compound & system & theory & remark & result \\
\hline
shorted Hf$_{0.5}$Zr$_{0.5}$O$_{2}$-based FeCAP (Pca21 phase, (111) orientation) with Rh(111) electrodes & fcc rhodium strained onto a cation-ordered film of 4 cation planes, sharp-interface monodomain model, polarization relative to the cubic CaF₂-type structure, first plane at the tail of the polarization vector & r²SCAN+rVV10 & not checked against measurements & plane-resolved DOS at E = E$_{F}$ in cation plane no. 1 0.050 per eV per cation; plane-resolved DOS at E = E$_{F}$ in cation plane no. 2 0.0032 per eV per cation; plane-resolved DOS at E = E$_{F}$ in cation plane no. 3 0.0044 per eV per cation; plane-resolved DOS at E = E$_{F}$ in cation plane no. 4 0.079 per eV per cation \\
amorphous InGaZnO4 (cooled at 270 K/ps) & O atom (bonded to 2 Ga and 2 Zn; 3.61 Å from the defect) at an O vacancy (charge 0; the missing O was bonded to 1 In and 2 Zn; nearest metals Zn at 1.7 Å, Zn at 1.7 Å, In at 2.5 Å, Ga at 3.6 Å and Zn at 3.6 Å) & DFT (r2SCAN) & such values missed their lab check; a learned potential made the glass; the sign means little, as η is near 1 & nuclear quadrupole coupling constant C_Q of ¹⁷O 2.62 MHz; quadrupole asymmetry parameter η 0.94 \\
substitutional Mg on one Si site 0.6 Å below the Si-terminated C54-TiSi$_{2}$(111) surface & Mg relaxes to an off-site position, axes chosen so that a < b < c & rev-vdW-DF2 & the clean surface is partly reconstructed & Mg height above the topmost atoms of the clean surface 0.21 Å; deviation of the magnesium atom from the regular lattice position 0.84 Å; Mg–Si nearest-neighbour distance 2.63 Å; Mg–Ti nearest-neighbour distance 2.74 Å; atoms-in-molecules (AIM) charge of magnesium 1.08 e; maximal displacement magnitude among host atoms 0.28 Å \\
the reaction SiH3SiH2* → SiH3* + SiH2* on Mo/Si-terminated tetragonal MoSi2(110) & - & harmonic transition-state theory on optB88-vdW//rev-vdW-DF2 & the same calculation in rev-vdW-DF2 missed its lab check on barriers; an adsorbate has partly split & log10 k$_{fwd}$ (s⁻¹) at 200 °C 7.8; log10 k$_{fwd}$ (s⁻¹) at 300 °C 8.7; log10 k$_{fwd}$ (s⁻¹) at 400 °C 9.4 \\